Computed values

- CaPd2P4 [I4/mmm], on the lattice of BaPd2P4: WC DOS within ~0.2 eV of E_F 0.277 states/eV per atom
- Zr2Ti2CoIrSi4 [C222]: r²SCAN DOS within ~0.2 eV of E_F 0.551 states/eV per atom, spin polarisation in the vicinity of the Fermi level 12.91 %, max. atomic spin moment m_s 1.291 μB
- Cu3AsSe4 [P-43m]: r²SCAN DOS within ~0.2 eV of E_F 0.371 states/eV per atom
- PtSi [Cmcm]: WC DOS within ~0.2 eV of E_F 0.340 states/eV per atom, mean Fermi velocity ⟨v_F⟩ 5.244 10⁵ m/s
- Ru5Rh3 [Amm2]: BEEF-vdW DOS within ~0.2 eV of E_F 1.107 states/eV per atom
- ordered In0.5Ga0.5Pd [Cmcm]: DFT-LDA DOS within ~0.2 eV of E_F 0.356 states/eV per atom
- InSn2 [I4/mmm]: HSEsol DOS within ~0.2 eV of E_F 0.520 states/eV per atom, mean Fermi velocity ⟨v_F⟩ 11.14 10⁵ m/s
- AlPt2Ga [I4/mmm]: GGA-PBEsol DOS within ~0.2 eV of E_F 0.383 states/eV per atom, mean Fermi velocity ⟨v_F⟩ 8.751 10⁵ m/s, Drude plasma energy ħω_p averaged over directions 7.787 eV, direction-averaged ρλ 7.786 10⁻¹⁶ Ω m²
- Zr2GaC MAX phase: HSE DOS within ~0.2 eV of E_F 0.246 states/eV per atom
- RhGe2 [Fm-3m]: OFR2 DOS within ~0.2 eV of E_F 0.399 states/eV per atom, mean Fermi velocity ⟨v_F⟩ 7.361 10⁵ m/s
- orthorhombic NiSi [Pnma], -1% uniaxial strain along [001]: BEEF-vdW DOS within ~0.2 eV of E_F 0.285 states/eV per atom, energy relative to the unstrained structure 0.380 meV/atom, uniaxial stress σ (positive in tension) -1.081 GPa
- CaAg3Ga2 [Cmmm], -1% biaxial strain in the (001) plane: r2SCAN-L DOS within ~0.2 eV of E_F 0.339 states/eV per atom, energy relative to the unstrained structure 1.188 meV/atom, mean biaxial stress (tension positive) -1.438 GPa
- Ag2HgSiSe3Te [Cm], +0.75% biaxial strain in the (001) plane: vdW-DF3-opt2 DOS within ~0.2 eV of E_F 0.072 states/eV per atom
- Ba2SrCaAg [P4/mmm]: HSE DOS within ~0.2 eV of E_F 0.949 states/eV per atom
- PdZnSb2 [P-3m1]: AM05 DOS within ~0.2 eV of E_F 0.382 states/eV per atom, mean Fermi velocity ⟨v_F⟩ 6.802 10⁵ m/s
- ordered Ti0.5Zr0.5WN2 [Amm2]: AM05 DOS within ~0.2 eV of E_F 0.186 states/eV per atom
- BaCaCu2Zn2 [P-3m1]: DFT-LDA DOS within ~0.2 eV of E_F 0.609 states/eV per atom
- Cd4S3Se [I4/mmm], -2% uniaxial strain along [100]: GGA-PBEsol DOS within ~0.2 eV of E_F 0.133 states/eV per atom, energy relative to the unstrained structure 3.029 meV/atom, uniaxial stress σ (positive in tension) -2.458 GPa
- SrMg6Y [P4/mmm]: r2SCAN+SOC DOS within ~0.2 eV of E_F 0.743 states/eV per atom
- SrRuCoAs2 [I-4m2]: BEEF-vdW DOS within ~0.2 eV of E_F 0.430 states/eV per atom
- LiCu2BiS4 [I-42m], +1.5% biaxial strain in the (001) plane, other dimensions held: r²SCAN DOS within ~0.2 eV of E_F 0.443 states/eV per atom, energy relative to the unstrained structure 3.169 meV/atom, mean biaxial stress (tension positive) 1.556 GPa
- HfZr2Pt3Zn3 [Amm2]: GGA-PBEsol DOS within ~0.2 eV of E_F 0.597 states/eV per atom
- Cr4Mg [I4/m]: HSE DOS within ~0.2 eV of E_F 0.505 states/eV per atom
- Ta3Nb2Ag [P4/mmm]: LDA+SOC DOS within ~0.2 eV of E_F 0.971 states/eV per atom
- Nb4ZnGeC2 [P-6m2], on the lattice of Nb4AlGeC2: SG4 DOS within ~0.2 eV of E_F 0.434 states/eV per atom
- CaZnGa6 [P4/mmm]: GGA-PBEsol DOS within ~0.2 eV of E_F 0.329 states/eV per atom
- GaAl3N3As [Cm]: DFT-LDA DOS within ~0.2 eV of E_F 0.086 states/eV per atom
- TiCr2SiC4 [P3m1]: optPBE-vdW (remark: doubtful: the average over energy may be far from the value at the Fermi level itself, and can even change the other way) DOS within ~0.2 eV of E_F 0.388 states/eV per atom
- V2Mo3 [R-3m]: GGA-PBEsol DOS within ~0.2 eV of E_F 0.607 states/eV per atom, G_H 96.81 GPa, E_Hill 257.1 GPa, stiffness matrix element C11 372.8 GPa, stiffness matrix element C12 176.4 GPa, stiffness matrix element C13 201.1 GPa
- SrMgGa4 [P-6m2]: rMS-RPBEl DOS within ~0.2 eV of E_F 0.291 states/eV per atom
- V2TaSn [Cmcm], -2.25% biaxial strain in the (001) plane: GGA-PBEsol DOS within ~0.2 eV of E_F 0.894 states/eV per atom, energy relative to the unstrained structure 16.62 meV/atom, mean biaxial stress (tension positive) -7.617 GPa
- Ti3S2Te4 [P3m1]: r²SCAN (remark: doubtful: the average over energy may be far from the value at the Fermi level itself, and can even change the other way) DOS within ~0.2 eV of E_F 0.396 states/eV per atom